| Crystal | Symmetry | System | Theory | E_vac − E_VBM [eV] |
|---|---|---|---|---|
| (100) tetragonal MnY₂AsO₈ surface | No. 119 | slab thickness = 3.5 Å | HISS | 8.20 |